DFT results

| Crystal | Symmetry | System | Method | Remark | E_form [eV] |
|---|---|---|---|---|---|
| YSc₄N₅ | Immm | point defect V_N[0] (site 1 of 3), 30-atom host supercell, chemical potentials taken from the elemental phases | optB88-vdW | doubtful: it includes the strain energy of another functional's geometry | 3.93 |
| AlAs | Imm2 | point defect Alᵢ[0], (110) biaxial strain ε = -1.6%, 32-atom cell, Al-rich limit | DFT-PBEsol | - | 3.54 |
| WMoS2Se2 | P-6m2 | neutral S vacancy, 24-atom cell, from the pure elements | DFT (LDA) | doubtful: it includes the strain energy of another functional's geometry | 3.85 |
| GeSi7 | C2/m | neutral Si vacancy (site 1 of 7), 32-atom cell, Ge-rich | DFT (LDA) | doubtful: it includes the strain energy of another functional's geometry | 3.02 |
| BaTiO₃ | Pmm2 | point defect V_Ba[0], biaxially strained by +1.5% in the (100) plane, supercell of 30 atoms, pure-element chemical potentials | DFT-PBEsol | - | 9.14 |
| Ca3PI3 | Pm-3m | neutral I vacancy, 28-atom cell, from the pure elements | DFT-PBE | - | 3.32 |
| Hf₃ZrC₂N₂ | I4/mmm | point defect V_Zr[0], 32-atom host supercell, chemical potentials taken from the elemental phases | DFT-PBEsol | - | 5.17 |
| Hf4CN3 | Pm-3m | neutral C vacancy, 32-atom cell, from the pure elements | vdW-DF | doubtful: it includes the strain energy of another functional's geometry | 2.08 |
| MgGeNSb | P3m1 | point defect V_Ge[0], 36-atom host supercell, chemical potentials taken from the elemental phases | PET-OMAD-S (machine-learned potential) | - | 2.01 |
| ZrTiSi4 | Amm2 | neutral Si vacancy (site 2 of 4), 30-atom cell, from the pure elements | MACE-MPA-0 (machine-learned potential) | - | 1.24 |
| NbWS2Se2 | P-6m2 | neutral Se-on-W antisite, 24-atom cell, from the pure elements | PET-OMat-S (machine-learned potential) | doubtful: it includes the strain energy of another functional's geometry | 5.28 |
| InGaO3 | R3c | neutral Ga vacancy, 40-atom cell, from the pure elements | DFT-r2SCAN | - | 9.64 |
| GeBi₂Te₄ | R3m | point defect V_Bi[0] (site 1 of 2), 28-atom host supercell, chemical potentials taken from the elemental phases | PET-OMat-S (machine-learned potential) | doubtful: it includes the strain energy of another functional's geometry | 1.33 |
| MgZn4O5 | Cm | neutral O vacancy (site 3 of 5), 30-atom cell, from the pure elements | DFT-PBE | doubtful: it includes the strain energy of another functional's geometry | 3.65 |
| AlB₃N₄ | Pm | point defect V_Al[0], 32-atom host supercell, chemical potentials taken from the elemental phases | rev-vdW-DF2 | - | 4.86 |
| tetragonal SrC2 | I4/mmm | neutral H interstitial, 24-atom cell, C-rich | DFT-PBEsol | doubtful: it includes the strain energy of another functional's geometry | 0.34 |
| 4H-NbSe2 | P-6m2 | neutral Se vacancy (site 1 of 4), 36-atom cell, Se-rich | DFT (LDA) | doubtful: it includes the strain energy of another functional's geometry | 2.42 |
| GeC₇ | P-43m | point defect Ge_C[0] (next to 3 C and 1 Ge), 64-atom cell, Ge-rich growth conditions | DFT-PBE | - | 5.15 |
| AlB2-type ZrB2 | P6/mmm | neutral B interstitial, 24-atom cell, B-rich | PET-MAD-S 1.6 (machine-learned potential) | - | 5.68 |
| V₂NbN₃ | P-6m2 | point defect Vac_Nb[0], 24-atom host supercell, chemical potentials taken from the elemental phases | MACE-MPA-0 (machine-learned potential) | - | 2.18 |
| SnSi₃O₈ | Immm | point defect Sn_Si[0] (4-fold site), 36-atom host supercell, chemical potentials taken from the elemental phases | DFT-r2SCAN | doubtful: it includes the strain energy of another functional's geometry | 3.17 |
| Sr₂AsH | P4/mmm | point defect V_As[0], 32-atom host supercell, chemical potentials taken from the elemental phases | SevenNet-0 (machine-learned potential) | - | 2.58 |
| ZnSnCTe | R3m | point defect Sn_Zn[0], 28-atom host supercell, chemical potentials taken from the elemental phases | DFT-PBE | doubtful: it includes the strain energy of another functional's geometry | 2.47 |
| In₇AlN₈ | Cm | point defect Inᵢ[0], 32-atom host supercell, chemical potentials taken from the elemental phases | r2SCAN+D3(BJ) | doubtful: it includes the strain energy of another functional's geometry | 6.43 |